Relaxed structures from a DFT study of these cases:
- dicarbonyl(cyclopentadienyl)cobalt adsorbed on a full inhibitor layer of aniline (bound by aniline → C6H6N* + ½ H2; 2.0 per nm²) on bare Co(0001)
- the reaction CoCp(CO)2 → Co(C5H5)(CO)* + CO* (CoCp(CO)2 = dicarbonyl(cyclopentadienyl)cobalt) at a full inhibitor layer of aniline (bound by aniline → C6H6N* + ½ H2; 2.0 per nm²) on bare Co(0001)
- the reaction [C6H5N]H* + CoCp(CO)2 → [C6H5N]Co(CO)2* + CpH (CoCp(CO)2 = dicarbonyl(cyclopentadienyl)cobalt) at a full inhibitor layer of aniline (bound by aniline → C6H6N* + ½ H2; 2.0 per nm²) on bare Co(0001)
- dicarbonyl(cyclopentadienyl)cobalt adsorbed on a full inhibitor layer of aniline (bound by aniline → C6H6N* + ½ H2; 2.0 per nm²), less one molecule per cell, on bare Co(0001)
- the reaction CoCp(CO)2 → Co(C5H5)(CO)* + CO* (CoCp(CO)2 = dicarbonyl(cyclopentadienyl)cobalt) at a full inhibitor layer of aniline (bound by aniline → C6H6N* + ½ H2; 2.0 per nm²), less one molecule per cell, on bare Co(0001)
- the reaction CoCp(CO)2 → Co(CO)2* + C5H5* (CoCp(CO)2 = dicarbonyl(cyclopentadienyl)cobalt) at a full inhibitor layer of aniline (bound by aniline → C6H6N* + ½ H2; 2.0 per nm²), less one molecule per cell, on bare Co(0001)
- the reaction [C6H5N]H* + CoCp(CO)2 → [C6H5N]Co(CO)2* + CpH (CoCp(CO)2 = dicarbonyl(cyclopentadienyl)cobalt) at a full inhibitor layer of aniline (bound by aniline → C6H6N* + ½ H2; 2.0 per nm²), less one molecule per cell, on bare Co(0001)

They can include metastable forms and reference structures, such as a clean host or a free molecule. Learned potentials proposed many of the starting structures, and made any amorphous part.

A slab (C19Co113H17N2O2, net moment 199.6 μB), relaxed in r2SCAN+rVV10 with the first 56 atoms held:
153
Lattice="13.0347 0 0 -6.5174 11.2884 0 0 0 25" pbc="T T F"
Co 3.724 0.537 6
Co 10.242 0.537 6
Co -0.466 1.344 6
Co 6.052 1.344 6
Co 1.862 2.15 6
Co 8.38 2.15 6
Co 4.19 2.957 6
Co 10.707 2.957 6
Co 0 3.763 6
Co 6.517 3.763 6
Co 2.328 4.569 6
Co 8.845 4.569 6
Co -1.862 5.375 6
Co 4.655 5.375 6
Co 0.465 6.182 6
Co 6.983 6.182 6
Co -3.724 6.988 6
Co 2.793 6.988 6
Co -1.397 7.794 6
Co 5.121 7.794 6
Co 0.931 8.601 6
Co 7.448 8.601 6
Co -3.259 9.407 6
Co 3.259 9.407 6
Co -0.931 10.213 6
Co 5.586 10.213 6
Co -5.121 11.02 6
Co 1.397 11.02 6
Co 5.121 0.269 8.001
Co 11.638 0.269 8.001
Co 0.931 1.075 8.001
Co 7.448 1.075 8.001
Co 3.259 1.881 8.001
Co 9.776 1.881 8.001
Co -0.931 2.688 8.001
Co 5.586 2.688 8.001
Co 1.397 3.494 8.001
Co 7.914 3.494 8.001
Co 3.724 4.3 8.001
Co 10.242 4.3 8.001
Co -0.465 5.107 8.001
Co 6.052 5.107 8.001
Co 1.862 5.913 8.001
Co 8.38 5.913 8.001
Co -2.328 6.719 8.001
Co 4.19 6.719 8.001
Co 0 7.526 8.001
Co 6.517 7.526 8.001
Co -4.19 8.332 8.001
Co 2.328 8.332 8.001
Co -1.862 9.138 8.001
Co 4.655 9.138 8.001
Co 0.466 9.945 8.001
Co 6.983 9.945 8.001
Co -3.724 10.751 8.001
Co 2.793 10.751 8.001
Co 10.244 0.572 10.037
Co -0.455 1.359 10.028
Co 0.008 3.779 10.044
Co 2.336 4.584 10.032
Co 4.657 5.391 10.047
Co 6.999 6.194 10.041
Co 3.261 9.412 10.02
Co 5.609 10.207 10.049
Co 1.383 11.029 10.039
Co 3.718 0.544 10.066
Co 6.039 1.365 10.083
Co 1.881 2.144 10.059
Co 8.407 2.164 10.082
Co 4.203 2.944 10.087
Co 10.689 2.972 10.111
Co 6.518 3.756 10.064
Co 8.869 4.571 10.058
Co -1.854 5.358 10.062
Co 0.473 6.2 10.104
Co -3.71 7.011 10.066
Co 2.803 7.003 10.059
Co -1.339 7.794 10.067
Co 5.135 7.791 10.059
Co 0.931 8.603 10.095
Co 7.481 8.626 10.112
Co -3.25 9.382 10.05
Co -0.933 10.233 10.064
Co -5.141 11.01 10.057
Co 11.633 0.253 11.911
Co -0.915 2.678 11.939
Co 1.438 3.491 11.929
Co 3.736 4.298 11.948
Co 6.03 5.139 11.939
Co 8.398 5.933 11.947
Co -2.266 6.717 11.933
Co 4.641 9.143 11.935
Co -3.754 10.721 11.918
Co 2.81 10.762 11.896
Co 0.903 1.097 11.98
Co 7.427 1.118 11.967
Co 7.89 3.57 11.98
Co -0.455 5.069 12.016
Co 1.905 5.905 12.024
Co 4.187 6.736 12.02
Co 6.515 7.527 11.986
Co 2.352 8.368 12.018
Co -1.825 9.101 11.967
Co 0.454 10.002 11.997
Co 5.102 0.279 12.055
Co 9.817 1.828 12.141
Co 3.252 1.92 12.093
Co 5.593 2.725 12.12
Co 10.241 4.322 12.109
Co -4.144 8.285 12.138
Co 6.928 9.951 12.144
Co 0.056 7.524 12.351
C 0.612 5.98 13.532
C 1.038 8.79 13.541
N 3.838 0.698 13.597
N 6.53 1.799 13.719
C 7.774 2.402 13.916
C -3.131 9.575 13.918
C -3.587 10.939 13.894
C -5.008 11.17 13.919
C 7.816 3.83 14.01
H 1.179 0.914 14.1
C 8.991 1.637 14.123
C 9.089 4.493 14.082
H -2.061 9.411 14.105
O 0.731 9.84 14.13
H 6.415 0.935 14.244
C 10.225 2.314 14.235
C 10.29 3.75 14.188
O 0.001 5.102 14.151
Co 1.854 7.231 14.161
C -4.041 8.493 14.175
C 7.591 8.759 14.184
C 7.105 10.099 14.181
H 6.914 4.343 14.328
H 8.893 0.596 14.417
H 4.211 1.217 14.389
H 9.097 5.539 14.375
H -1.844 4.239 14.53
H 4.655 6.623 14.476
H 6.916 7.966 14.499
H 11.097 1.774 14.587
H -3.656 7.577 14.605
H 6.124 10.319 14.584
C 3.746 6.842 15.023
H 3.751 9.071 15.164
H 2.826 4.824 15.27
C 3.282 8.129 15.408
C 2.792 5.885 15.468
C 2.052 7.962 16.112
C 1.752 6.58 16.152
H 1.433 8.76 16.492
H 0.864 6.131 16.567

A slab (C19Co113H17N2O2, net moment 199.3 μB), relaxed in r2SCAN+rVV10 with the first 56 atoms held:
153
Lattice="13.0347 0 0 -6.5174 11.2884 0 0 0 25" pbc="T T F"
Co 3.724 0.537 6
Co 10.242 0.537 6
Co -0.466 1.344 6
Co 6.052 1.344 6
Co 1.862 2.15 6
Co 8.38 2.15 6
Co 4.19 2.957 6
Co 10.707 2.957 6
Co 0 3.763 6
Co 6.517 3.763 6
Co 2.328 4.569 6
Co 8.845 4.569 6
Co -1.862 5.375 6
Co 4.655 5.375 6
Co 0.465 6.182 6
Co 6.983 6.182 6
Co -3.724 6.988 6
Co 2.793 6.988 6
Co -1.397 7.794 6
Co 5.121 7.794 6
Co 0.931 8.601 6
Co 7.448 8.601 6
Co -3.259 9.407 6
Co 3.259 9.407 6
Co -0.931 10.213 6
Co 5.586 10.213 6
Co -5.121 11.02 6
Co 1.397 11.02 6
Co 5.121 0.269 8.001
Co 11.638 0.269 8.001
Co 0.931 1.075 8.001
Co 7.448 1.075 8.001
Co 3.259 1.881 8.001
Co 9.776 1.881 8.001
Co -0.931 2.688 8.001
Co 5.586 2.688 8.001
Co 1.397 3.494 8.001
Co 7.914 3.494 8.001
Co 3.724 4.3 8.001
Co 10.242 4.3 8.001
Co -0.465 5.107 8.001
Co 6.052 5.107 8.001
Co 1.862 5.913 8.001
Co 8.38 5.913 8.001
Co -2.328 6.719 8.001
Co 4.19 6.719 8.001
Co 0 7.526 8.001
Co 6.517 7.526 8.001
Co -4.19 8.332 8.001
Co 2.328 8.332 8.001
Co -1.862 9.138 8.001
Co 4.655 9.138 8.001
Co 0.466 9.945 8.001
Co 6.983 9.945 8.001
Co -3.724 10.751 8.001
Co 2.793 10.751 8.001
Co 10.275 0.559 10.018
Co -0.445 1.341 10.048
Co 4.203 2.968 10.038
Co 0.006 3.765 10.021
Co 6.514 3.754 10.044
Co 0.489 6.187 10.045
Co 7.013 6.192 10.041
Co -1.388 7.8 10.048
Co 5.113 7.792 10.032
Co -3.256 9.394 10.046
Co 3.223 9.379 10.026
Co 1.379 11.062 9.991
Co 3.74 0.549 10.058
Co 6.041 1.341 10.136
Co 1.875 2.127 10.068
Co 8.381 2.134 10.066
Co 10.705 2.985 10.063
Co 2.337 4.582 10.053
Co 8.871 4.605 10.089
Co -1.864 5.387 10.063
Co 4.662 5.395 10.062
Co -3.738 7.019 10.103
Co 0.954 8.604 10.051
Co 7.467 8.637 10.07
Co -0.955 10.239 10.051
Co 5.577 10.216 10.064
Co -5.143 11.025 10.078
Co 2.791 6.996 10.151
Co -0.881 2.666 11.929
Co 1.402 3.445 11.924
Co 7.964 3.515 11.926
Co -0.451 5.089 11.931
Co 6.082 5.129 11.929
Co 0.006 7.516 11.945
Co 6.505 7.566 11.901
Co 4.59 9.125 11.922
Co 0.464 9.955 11.931
Co -3.71 10.752 11.906
Co 2.776 10.782 11.875
Co 3.323 1.946 12.027
Co 9.824 1.916 11.991
Co 3.73 4.308 11.977
Co -2.33 6.721 11.979
Co -1.85 9.108 11.989
Co 11.61 0.282 12.082
Co 0.93 1.051 12.118
Co 7.43 1.099 12.125
Co 5.638 2.695 12.068
Co 10.297 4.309 12.12
Co 1.829 5.87 12.061
Co 8.371 5.997 12.106
Co 4.225 6.723 12.061
Co -4.209 8.424 12.12
Co 6.884 9.951 12.085
Co 5.103 0.255 12.228
Co 2.277 8.374 12.249
C 10.298 0.002 13.352
C -0.313 10.687 13.45
N 3.896 0.983 13.645
N 6.82 2.269 13.691
C 2.836 0.073 13.883
C 7.713 3.344 13.925
C 7.208 4.679 13.884
C -3.427 9.949 13.94
Co 1.711 10.639 13.898
C 9.136 3.182 14.014
H 6.124 4.787 14.025
C 3.243 5.583 13.956
C 1.499 0.569 14.108
H 3.601 4.565 14.145
C 8.046 5.808 14.142
C 1.86 5.963 14.119
C 4.069 6.76 14.117
C -4.496 9.015 14.137
C 10.005 4.305 14.193
C 9.453 5.625 14.178
C 7.19 9.515 14.175
H -2.42 9.631 14.204
C -6.087 10.916 14.198
H 9.523 2.194 14.253
C 1.832 7.401 14.265
C 3.171 7.885 14.272
H 4.284 1.439 14.466
H 1.379 1.561 14.533
H 6.558 1.737 14.519
H 1.088 5.299 14.483
H -2.94 6.448 14.486
H 5.069 6.74 14.531
H 7.583 6.711 14.513
H 6.398 8.861 14.528
H 5.983 11.263 14.543
H -2.038 4.148 14.599
H 0.968 7.952 14.616
O 3.514 11.222 14.576
H -4.256 8.106 14.672
H 3.487 8.843 14.664
O -0.146 10.619 14.689

A slab (C19Co113H17N2O2, net moment 199.6 μB), relaxed in r2SCAN+rVV10 with the first 56 atoms held:
153
Lattice="13.0347 0 0 -6.5174 11.2884 0 0 0 25" pbc="T T F"
Co 3.724 0.537 6
Co 10.242 0.537 6
Co -0.466 1.344 6
Co 6.052 1.344 6
Co 1.862 2.15 6
Co 8.38 2.15 6
Co 4.19 2.957 6
Co 10.707 2.957 6
Co 0 3.763 6
Co 6.517 3.763 6
Co 2.328 4.569 6
Co 8.845 4.569 6
Co -1.862 5.375 6
Co 4.655 5.375 6
Co 0.465 6.182 6
Co 6.983 6.182 6
Co -3.724 6.988 6
Co 2.793 6.988 6
Co -1.397 7.794 6
Co 5.121 7.794 6
Co 0.931 8.601 6
Co 7.448 8.601 6
Co -3.259 9.407 6
Co 3.259 9.407 6
Co -0.931 10.213 6
Co 5.586 10.213 6
Co -5.121 11.02 6
Co 1.397 11.02 6
Co 5.121 0.269 8.001
Co 11.638 0.269 8.001
Co 0.931 1.075 8.001
Co 7.448 1.075 8.001
Co 3.259 1.881 8.001
Co 9.776 1.881 8.001
Co -0.931 2.688 8.001
Co 5.586 2.688 8.001
Co 1.397 3.494 8.001
Co 7.914 3.494 8.001
Co 3.724 4.3 8.001
Co 10.242 4.3 8.001
Co -0.465 5.107 8.001
Co 6.052 5.107 8.001
Co 1.862 5.913 8.001
Co 8.38 5.913 8.001
Co -2.328 6.719 8.001
Co 4.19 6.719 8.001
Co 0 7.526 8.001
Co 6.517 7.526 8.001
Co -4.19 8.332 8.001
Co 2.328 8.332 8.001
Co -1.862 9.138 8.001
Co 4.655 9.138 8.001
Co 0.466 9.945 8.001
Co 6.983 9.945 8.001
Co -3.724 10.751 8.001
Co 2.793 10.751 8.001
Co 10.237 0.56 10.046
Co -0.463 1.366 10.035
Co 2.345 4.571 10.022
Co 4.661 5.383 10.039
Co 7.001 6.184 10.04
Co -1.368 7.801 10.02
Co 5.136 7.787 10.038
Co -3.268 9.393 10.045
Co 3.718 0.544 10.064
Co 6.045 1.366 10.083
Co 1.881 2.147 10.068
Co 8.409 2.156 10.08
Co 4.208 2.938 10.094
Co 10.692 2.973 10.117
Co 0.01 3.781 10.056
Co 6.525 3.752 10.07
Co 8.88 4.568 10.057
Co -1.844 5.361 10.078
Co 0.485 6.186 10.055
Co -3.718 7.011 10.063
Co 2.8 7.017 10.065
Co 0.963 8.612 10.083
Co 7.47 8.626 10.104
Co 3.253 9.396 10.075
Co -0.922 10.227 10.065
Co 5.596 10.202 10.05
Co -5.151 11.02 10.052
Co 1.384 11.027 10.054
Co 11.636 0.255 11.904
Co 1.425 3.501 11.943
Co 6.036 5.128 11.946
Co -2.295 6.714 11.923
Co -1.874 9.124 11.935
Co -3.769 10.732 11.917
Co 5.097 0.28 12.046
Co 0.899 1.113 11.988
Co 7.431 1.1 11.974
Co -0.898 2.711 11.965
Co 7.911 3.563 11.975
Co 3.745 4.289 11.951
Co -0.408 5.136 12.048
Co 1.937 5.889 11.978
Co 8.397 5.929 11.952
Co 4.204 6.726 11.966
Co -0.024 7.538 11.987
Co 6.511 7.525 11.973
Co 4.644 9.122 12.012
Co 0.438 9.976 12.012
Co 2.789 10.759 11.954
Co 9.821 1.839 12.125
Co 3.259 1.927 12.105
Co 5.615 2.714 12.133
Co 10.28 4.347 12.131
Co -4.171 8.286 12.139
Co 6.923 9.958 12.123
Co 2.31 8.314 12.312
C 3.431 9.192 13.494
N 3.843 0.709 13.602
C 0.796 8.495 13.564
N 6.611 1.781 13.734
C 7.841 2.42 13.921
C -3.131 9.58 13.916
C -3.583 10.947 13.889
C -5.003 11.18 13.906
C 7.837 3.85 13.999
Co 1.035 6.722 13.965
H 1.188 0.925 14.09
C 9.087 1.701 14.13
C 9.086 4.561 14.066
H -2.063 9.414 14.109
O 0.424 9.532 14.135
C 10.299 2.423 14.22
C 10.316 3.863 14.186
C -4.047 8.504 14.177
C 7.585 8.771 14.174
C 7.099 10.113 14.159
H 6.514 0.925 14.277
H 6.921 4.336 14.32
H 4.274 1.168 14.401
H 9.048 5.605 14.36
H 9.041 0.665 14.453
H 6.903 7.984 14.485
H 11.189 1.907 14.565
H -1.852 4.385 14.568
H -3.667 7.59 14.612
O 3.578 9.531 14.626
H 6.116 10.328 14.562
H 2.889 4.639 14.739
H 0.28 4.046 14.777
C 0.712 4.972 15.129
C 2.105 5.283 15.107
C 0.02 6.074 15.704
C 2.271 6.579 15.663
H 3.197 7.125 15.748
H -1.045 6.151 15.862
C 0.986 7.067 16.03
H 0.779 8.044 16.438

A slab (C12Co112H12N2, net moment 198.9 μB), relaxed in r2SCAN+rVV10 with the first 56 atoms held:
138
Lattice="13.0347 0 0 -6.5174 11.2884 0 0 0 22.5" pbc="T T F"
Co 3.724 0.537 6
Co 10.242 0.537 6
Co -0.466 1.344 6
Co 6.052 1.344 6
Co 1.862 2.15 6
Co 8.38 2.15 6
Co 4.19 2.957 6
Co 10.707 2.957 6
Co 0 3.763 6
Co 6.517 3.763 6
Co 2.328 4.569 6
Co 8.845 4.569 6
Co -1.862 5.375 6
Co 4.655 5.375 6
Co 0.465 6.182 6
Co 6.983 6.182 6
Co -3.724 6.988 6
Co 2.793 6.988 6
Co -1.397 7.794 6
Co 5.121 7.794 6
Co 0.931 8.601 6
Co 7.448 8.601 6
Co -3.259 9.407 6
Co 3.259 9.407 6
Co -0.931 10.213 6
Co 5.586 10.213 6
Co -5.121 11.02 6
Co 1.397 11.02 6
Co 5.121 0.269 8.001
Co 11.638 0.269 8.001
Co 0.931 1.075 8.001
Co 7.448 1.075 8.001
Co 3.259 1.881 8.001
Co 9.776 1.881 8.001
Co -0.931 2.688 8.001
Co 5.586 2.688 8.001
Co 1.397 3.494 8.001
Co 7.914 3.494 8.001
Co 3.724 4.3 8.001
Co 10.242 4.3 8.001
Co -0.465 5.107 8.001
Co 6.052 5.107 8.001
Co 1.862 5.913 8.001
Co 8.38 5.913 8.001
Co -2.328 6.719 8.001
Co 4.19 6.719 8.001
Co 0 7.526 8.001
Co 6.517 7.526 8.001
Co -4.19 8.332 8.001
Co 2.328 8.332 8.001
Co -1.862 9.138 8.001
Co 4.655 9.138 8.001
Co 0.466 9.945 8.001
Co 6.983 9.945 8.001
Co -3.724 10.751 8.001
Co 2.793 10.751 8.001
Co 0.013 3.777 10.042
Co 2.341 4.575 10.047
Co 0.483 6.192 10.046
Co -1.386 7.807 10.039
Co 5.116 7.801 10.045
Co 0.938 8.603 10.04
Co 3.248 9.424 10.042
Co 1.391 11.042 10.035
Co 3.751 0.546 10.052
Co 10.248 0.572 10.06
Co -0.454 1.358 10.064
Co 6.054 1.356 10.099
Co 1.859 2.138 10.064
Co 8.404 2.139 10.082
Co 4.196 2.958 10.064
Co 10.705 2.975 10.081
Co 6.502 3.758 10.056
Co 8.881 4.584 10.08
Co -1.857 5.381 10.057
Co 4.666 5.382 10.059
Co 7.002 6.182 10.069
Co -3.743 7.008 10.082
Co 2.799 6.995 10.058
Co 7.453 8.62 10.069
Co -3.248 9.386 10.077
Co -0.928 10.226 10.081
Co 5.588 10.218 10.06
Co -5.146 11.014 10.081
Co 7.879 3.531 11.913
Co -2.315 6.757 11.94
Co 6.488 7.526 11.948
Co 0.549 9.93 11.945
Co -3.725 10.798 11.914
Co 11.609 0.287 11.955
Co 3.245 1.897 11.979
Co -0.895 2.704 11.956
Co 1.411 3.509 11.961
Co 3.731 4.288 11.974
Co -0.419 5.129 11.957
Co 6.042 5.119 11.995
Co 1.887 5.917 11.985
Co 4.187 6.713 11.981
Co 0.014 7.52 11.968
Co 2.329 8.325 11.984
Co 4.605 9.137 11.956
Co 2.794 10.785 11.952
Co 5.133 0.197 12.094
Co 0.911 1.074 12.098
Co 7.431 1.069 12.064
Co 9.784 1.964 12.13
Co 5.563 2.635 12.1
Co 10.327 4.367 12.105
Co 8.394 5.934 12.078
Co -4.222 8.393 12.096
Co -1.807 9.138 12.064
Co 6.884 9.926 12.097
N 6.681 2.089 13.666
N -1.906 10.389 13.681
C 2.531 0.397 13.907
C 7.743 3.003 13.896
C 7.479 4.415 13.876
C -3.307 10.421 13.902
C 1.106 0.483 14.107
H 3.145 1.28 14.123
C 9.1 2.538 14.083
H 6.443 4.715 14.086
C 9.891 4.9 14.137
C 8.531 5.383 14.088
C -4.065 9.201 14.074
C 6.87 10.542 14.148
C 10.164 3.498 14.16
C 7.538 9.281 14.152
H 6.409 1.517 14.46
H 9.245 1.541 14.493
H 11.132 3.169 14.521
H -2.376 5.571 14.508
H -3.55 8.34 14.494
H 6.983 8.413 14.494
H -1.346 10.044 14.455
H 5.849 10.578 14.509
H 0.703 1.362 14.599
H 8.285 6.304 14.608

A slab (C19Co113H17N2O2, net moment 200.3 μB), relaxed in r2SCAN+rVV10 with the first 56 atoms held:
153
Lattice="13.0347 0 0 -6.5174 11.2884 0 0 0 25" pbc="T T F"
Co 3.724 0.537 6
Co 10.242 0.537 6
Co -0.466 1.344 6
Co 6.052 1.344 6
Co 1.862 2.15 6
Co 8.38 2.15 6
Co 4.19 2.957 6
Co 10.707 2.957 6
Co 0 3.763 6
Co 6.517 3.763 6
Co 2.328 4.569 6
Co 8.845 4.569 6
Co -1.862 5.375 6
Co 4.655 5.375 6
Co 0.465 6.182 6
Co 6.983 6.182 6
Co -3.724 6.988 6
Co 2.793 6.988 6
Co -1.397 7.794 6
Co 5.121 7.794 6
Co 0.931 8.601 6
Co 7.448 8.601 6
Co -3.259 9.407 6
Co 3.259 9.407 6
Co -0.931 10.213 6
Co 5.586 10.213 6
Co -5.121 11.02 6
Co 1.397 11.02 6
Co 5.121 0.269 8.001
Co 11.638 0.269 8.001
Co 0.931 1.075 8.001
Co 7.448 1.075 8.001
Co 3.259 1.881 8.001
Co 9.776 1.881 8.001
Co -0.931 2.688 8.001
Co 5.586 2.688 8.001
Co 1.397 3.494 8.001
Co 7.914 3.494 8.001
Co 3.724 4.3 8.001
Co 10.242 4.3 8.001
Co -0.465 5.107 8.001
Co 6.052 5.107 8.001
Co 1.862 5.913 8.001
Co 8.38 5.913 8.001
Co -2.328 6.719 8.001
Co 4.19 6.719 8.001
Co 0 7.526 8.001
Co 6.517 7.526 8.001
Co -4.19 8.332 8.001
Co 2.328 8.332 8.001
Co -1.862 9.138 8.001
Co 4.655 9.138 8.001
Co 0.466 9.945 8.001
Co 6.983 9.945 8.001
Co -3.724 10.751 8.001
Co 2.793 10.751 8.001
Co 3.757 0.548 10.039
Co 4.201 2.959 10.04
Co 0.012 3.788 10.026
Co 2.334 4.588 10.036
Co 4.666 5.385 10.048
Co 2.789 7 10.047
Co 5.114 7.799 10.024
Co 7.439 8.632 10.048
Co -3.24 9.398 10.021
Co 3.249 9.424 10.047
Co 10.256 0.545 10.064
Co 6.057 1.349 10.103
Co -0.452 1.353 10.061
Co 1.854 2.143 10.065
Co 8.385 2.135 10.053
Co 10.706 2.979 10.056
Co 6.501 3.757 10.063
Co 8.863 4.588 10.083
Co -1.86 5.374 10.061
Co 0.475 6.201 10.093
Co 7.002 6.177 10.055
Co -3.733 6.983 10.056
Co -1.387 7.79 10.06
Co 0.923 8.598 10.055
Co -0.912 10.212 10.102
Co 5.595 10.213 10.075
Co -5.154 11.035 10.098
Co 1.397 11.025 10.063
Co -0.886 2.718 11.918
Co 1.412 3.544 11.933
Co 7.927 3.503 11.922
Co 3.729 4.301 11.947
Co -2.328 6.725 11.942
Co 6.468 7.518 11.917
Co -4.243 8.322 11.926
Co 2.346 8.313 11.948
Co 4.638 9.118 11.946
Co -3.722 10.749 11.879
Co 11.685 0.273 11.978
Co 3.256 1.934 11.954
Co 9.827 1.898 11.971
Co -0.442 5.11 12.03
Co 6.035 5.123 11.986
Co 4.177 6.715 11.963
Co 2.834 10.778 11.995
Co 5.104 0.216 12.074
Co 7.405 1.099 12.065
Co 5.573 2.64 12.104
Co 10.299 4.307 12.099
Co 1.879 5.927 12.083
Co 8.363 5.955 12.091
Co -0.021 7.553 12.126
Co -1.885 9.089 12.068
Co 0.557 9.92 12.065
Co 0.945 1.139 12.159
Co 6.953 9.893 12.158
C 0.494 6.186 13.426
N -2.35 10.45 13.469
N 6.783 2.223 13.66
C 1.204 10.316 13.743
C 9.131 3.022 13.934
C 7.716 3.266 13.907
C 7.286 4.637 13.902
C -3.65 10.701 13.867
C 2.366 0.774 13.966
C -4.617 9.624 13.951
H 9.456 1.985 14.102
H 6.216 4.82 14.08
C 8.21 5.711 14.144
H -4.204 8.624 14.124
Co -0.641 9.811 14.062
C 0.99 1.028 14.229
H 3.102 1.562 14.161
C 10.073 4.084 14.163
C 9.606 5.429 14.174
C 7.045 9.883 14.228
C -6.455 11.23 14.209
H 12.063 0.133 14.488
H 6.527 1.66 14.467
H -1.974 3.859 14.547
H -2.74 6.214 14.474
H 7.836 6.645 14.546
O 2.116 10.63 14.455
H 0.678 1.998 14.598
O 0.419 6.065 14.611
H 6.392 9.093 14.58
H 0.851 8.713 15.858
C -0.165 9.083 15.904
H -1.308 7.159 16.051
C -0.567 10.42 16.077
C -1.326 8.233 16.171
H -2.66 11.112 16.182
H 0.127 11.239 16.216
C -2.364 8.99 16.585
C -1.955 10.428 16.666
H -3.353 8.633 16.842
H -1.908 10.747 17.719
